Li2TlAsO4 (No. 121) by r2SCAN (remark: doubtful: two programs disagree under PBEsol) -> mean bond length between the As site and its 4 nearest neighbours 1.702 Å